| crystal | symmetry | method | remark | result |
|---|---|---|---|---|
| tetragonal ZrCu2Ge2 | I4/mmm | MACE-MPA-0 (machine-learned potential) | - | elastic stiffness constant C44 47.05 GPa; Poisson's ratio (Hill) 0.348; polycrystalline P-wave velocity 4.985 km/s; shear sound speed (polycrystalline) 2.408 km/s; elastic Debye temperature θD 322.6 K |
| hexagonal TaAu5 | P-62m | PET-MAD-S 1.6 (machine-learned potential) | - | elastic stiffness constant C44 35.32 GPa; Poisson's ratio (Hill) 0.373; polycrystalline P-wave velocity 3.397 km/s; shear sound speed (polycrystalline) 1.529 km/s; elastic Debye temperature θD 198.0 K |
| trigonal P2Se3 | P-3m1 | MACE-MPA-0+D3(BJ) (machine-learned potential) | - | elastic stiffness constant C44 16.64 GPa; Poisson's ratio (Hill) 0.316 |
| MgCu4S3Te2 | R3m | MACE-MPA-0 (machine-learned potential) | - | elastic stiffness constant C44 7.62 GPa; Poisson's ratio (Hill) 0.402; polycrystalline P-wave velocity 3.870 km/s; shear sound speed (polycrystalline) 1.565 km/s; elastic Debye temperature θD 188.7 K |
| tetragonal YZrN2 | P4/mmm | MACE-MPA-0 (machine-learned potential) | - | elastic stiffness constant C44 122.6 GPa; Poisson's ratio (Hill) 0.234; polycrystalline P-wave velocity 7.673 km/s; shear sound speed (polycrystalline) 4.521 km/s; elastic Debye temperature θD 629.1 K |
| CaPt2SiGe | I4mm | SevenNet-l3i5 (machine-learned potential) | - | elastic stiffness constant C44 26.37 GPa; Poisson's ratio (Hill) 0.434; polycrystalline P-wave velocity 3.443 km/s; shear sound speed (polycrystalline) 1.174 km/s; elastic Debye temperature θD 150.1 K |
| tetragonal Zr4TiAg | P4/mmm | PET-OMat-S (machine-learned potential) | - | elastic stiffness constant C44 53.61 GPa; Poisson's ratio (Hill) 0.338; polycrystalline P-wave velocity 4.503 km/s; shear sound speed (polycrystalline) 2.228 km/s; elastic Debye temperature θD 268.9 K |
| tetragonal Zr5Mo2 | I4/mmm | PET-OMAD-S (machine-learned potential) | - | elastic stiffness constant C44 19.64 GPa; Poisson's ratio (Hill) 0.404; polycrystalline P-wave velocity 4.032 km/s; shear sound speed (polycrystalline) 1.618 km/s; elastic Debye temperature θD 201.8 K |
| cubic HfZrMoCu | F-43m | GGA-PBEsol | - | elastic stiffness constant C44 71.07 GPa; polarization-averaged intraband plasma energy 4.825 eV; direction-averaged resistivity scaling figure of merit (ρ0λ) 10.10 10⁻¹⁶ Ω m²; Poisson's ratio (Hill) 0.329; polycrystalline P-wave velocity 4.752 km/s; shear sound speed (polycrystalline) 2.397 km/s |
| MnPd5 | P-62m | PET-OMat-S (machine-learned potential) | not the ground state | elastic stiffness constant C44 44.22 GPa; Poisson's ratio (Hill) 0.355; polycrystalline P-wave velocity 4.540 km/s; shear sound speed (polycrystalline) 2.155 km/s; elastic Debye temperature θD 291.4 K |
| tetragonal TaAgAl | P4/nmm | PET-OMat-S (machine-learned potential) | - | elastic stiffness constant C44 49.86 GPa; Poisson's ratio (Hill) 0.353; polycrystalline P-wave velocity 4.057 km/s; shear sound speed (polycrystalline) 1.935 km/s; elastic Debye temperature θD 249.8 K |
| tetragonal MoPd4 | I4/m | SevenNet-l3i5 (machine-learned potential) | - | elastic stiffness constant C44 73.02 GPa; Poisson's ratio (Hill) 0.376; polycrystalline P-wave velocity 4.566 km/s; shear sound speed (polycrystalline) 2.033 km/s; elastic Debye temperature θD 275.9 K |
| rhombohedral NaCa2InBr6 | R3 | MACE-MPA-0 (machine-learned potential) | - | elastic stiffness constant C44 10.29 GPa; Poisson's ratio (Hill) 0.331; polycrystalline P-wave velocity 3.013 km/s; shear sound speed (polycrystalline) 1.515 km/s; elastic Debye temperature θD 155.4 K |
| Ba4SbAs | P4/mmm | PET-OMat-S (machine-learned potential) | - | elastic stiffness constant C44 7.27 GPa; Poisson's ratio (Hill) 0.298; polycrystalline P-wave velocity 2.869 km/s; shear sound speed (polycrystalline) 1.539 km/s; elastic Debye temperature θD 144.8 K |
| tetragonal TiRh2Zn | P4/mmm | PET-MAD-S 1.6 (machine-learned potential) | - | elastic stiffness constant C44 79.47 GPa; Poisson's ratio (Hill) 0.320; polycrystalline P-wave velocity 5.354 km/s; shear sound speed (polycrystalline) 2.756 km/s; elastic Debye temperature θD 381.3 K |
| rhombohedral CrGeS2 | R-3m | MACE-MPA-0 (machine-learned potential) | not the ground state | elastic stiffness constant C44 17.65 GPa; Poisson's ratio (Hill) 0.304; polycrystalline P-wave velocity 3.994 km/s; shear sound speed (polycrystalline) 2.119 km/s; elastic Debye temperature θD 265.4 K |